Calculated properties

When Ca incorporated on the Ga sublattice in zinc-blende GaP (F-43m) is calculated with HSE06 (remark: a charge may not be stable; not checked against measurements), the free-to-bound emission linewidth at 300 K (electron capture in charge state 0) is 0.32 eV.

When Nb on Al's site in Ga7AlAs8 (F-43m) (an ordered alloy) is calculated with HSE06, the free-to-bound emission linewidth at 300 K (electron capture in charge state +1) is 0.18 eV.

When Pb on Cd's site in zinc-blende CdTe (F-43m) is calculated with DD-RSH-CAM, the free-to-bound emission linewidth at 300 K (electron capture in charge state +1) is 0.27 eV.

When Re incorporated on the Zn sublattice in sphalerite ZnSe is calculated with HSE06, the free-to-bound emission linewidth at 300 K (electron capture in charge state +2) is 0.27 eV.

When interstitial Zn in C (Fd-3m) is calculated with DD-RSH-CAM (remark: a lower state may be missing; not converged with the cell's size; this method missed its lab check on levels), the PL FWHM (300 K, hole capture, initial charge -1) is 0.38 eV.

When Ti incorporated on the Mg sublattice in MgAl2O4 spinel is calculated with DD-RSH-CAM (remark: this method missed its lab check on levels), the free-to-bound emission linewidth at 300 K (electron capture in charge state +2) is 0.98 eV.

When Cu incorporated on the Al sublattice in ordered In0.25Al0.75As (P-43m) (ordered alloy) is calculated with HSE06 (remark: this method missed its lab check on levels), the free-to-bound emission linewidth at 300 K (electron capture in charge state -1) is 0.22 eV.

We ran HSE06 on Ni on Al's site in Ga3AlP4 (P-43m) (an ordered alloy) (remark: this method missed its lab check on levels) and found that its PL FWHM (300 K, hole capture, initial charge -2) is 0.24 eV.